DFT results

Crystal	Symmetry	System	Method	Surface energy [J/m2]
BiNiTeO₆ (101̄2)	P3̄1c	2 O termination above 2 O and NiTe	r2SCAN	0.83
Ag₂Te₄O₁₁ (010)	P1̄	a half-occupied layer of O termination above a half-occupied layer of O and O	r2SCAN	0.75
CaCu₂O₄ (111)	Pmna	O termination above Cu	r2SCAN	0.95
scheelite-type zirconium orthogermanate (101)	-	ZrO termination above O	r2SCAN	1.71
Mg₄Ni (310)	I4/m	Mg termination above Mg and Ni	r2SCAN	0.87
Zn₃BeO₄ (010)	Pmn2₁	Zn₂O₂ termination above BeO	r2SCAN	1.25
La₅Al₄Br₄ (105)	I4/mcm	Br termination above Br (out of AlBr), La (out of La₃Al₂), La, AlBr, Br, La₂Al₂ (out of La₃Al₂), Br, La, AlBr, Al (out of AlBr), La and La₃Al₂	r2SCAN+rVV10	0.75
CuTe₂I (001)	P2₁/c	I termination above 2 Te	r2SCAN+rVV10	0.18
MnP-type iridium monosilicide (100)	-	a half-occupied layer of Ir termination above Si	r2SCAN	2.75
TaNbC (201̄)	C2/m	Nb termination above C	r2SCAN	2.58
MgIr₃Si₇ (101̄1)	R3̄c	a half-occupied layer of IrSi termination above Si, Si, IrSi and Mg	r2SCAN	1.78
SrMg9Al2	I41/amd	(101) surface, ending in half a plane of Al over 2 Mg	r2SCAN	0.80
LuCuAs₂ (001)	P4/nmm	a half-occupied layer of As termination above Lu	r2SCAN	0.99
Cd₃BeS₄ (001)	I4̄2m	a half-occupied layer of Cd termination above 2 S	r2SCAN	0.74
AgV(SO₄)₂ (101̄1)	R3̄	a half-occupied layer of VO₂ termination above O	r2SCAN+U	0.54
rocksalt strontium monotelluride (110)	-	a half-occupied layer of SrTe termination above SrTe	r2SCAN+rVV10	0.64
rock-salt SrS	Fm-3m	(110) surface, ending in half a plane of SrS over SrS	r2SCAN+rVV10	0.86
AsTeSe	C2/m	(20-1) surface, ending in Se over Te	r2SCAN+rVV10	0.18
praseodymium metaphosphate (PrP₃O₉)	C222₁	(010) facet, 2 O termination above 2 P	r2SCAN	0.73
LaOs₂Si₂ (103)	I4/mmm	Os termination above Si	r2SCAN	1.80
MgRh₃Al₂ (100)	P4/mmm	a half-occupied layer of Rh termination above MgAl₂	r2SCAN	2.50
AgMnSnS₄ (011)	Imma	a half-occupied layer of Sn termination above Ag	r2SCAN	0.46
barium sulphate (BaSO₄)	Pnma	(100) facet, BaO termination above 3 O	r2SCAN	0.67
LaMgPt (101̄0)	P6̄2m	La termination above Pt	r2SCAN	1.04
Sc₂AuGa₂ (110)	P4/mbm	a half-occupied layer of Au termination above Sc	r2SCAN	1.69
Ba₂MnO₃ (010)	C2/c	2 Ba termination above 2 O	r2SCAN+U	0.65
SnGe₄O₉ (100)	C2	O termination above Ge (out of GeO), O (out of GeO) and O	r2SCAN	0.85
cubic perovskite ScRh₃B (111)	-	a half-occupied layer of B termination above ScRh₃	r2SCAN	2.30
IrO3	P6322	(0001) surface, ending in half a plane of O over Ir	r2SCAN	1.43
barium fluorogermanate (BaGeF₆)	R3̄m	(011̄2) facet, F termination above 2 F	r2SCAN	0.52
BiZr₂O₂ (101)	I4/mmm	Zr termination above O	r2SCAN	1.29
Nb₄V₂Si₅ (011)	Ibam	NbVSi termination above Nb	r2SCAN	2.41